Task: estimate the r²SCAN+D3(BJ) result for Ga₆Se₅S in P3m1, #156 (+2.4% [1-100] uniaxial strain).
Answer: unit-cell parameter a 3.790 Å, lattice constant c 23.81 Å, crystallographic density D_x 4.810 g/cm3, ⟨d_NN⟩ 2.431 Å, smallest first-neighbour distance of gallium 2.375 Å and largest Ga–ligand distance in the first coordination shell 2.470 Å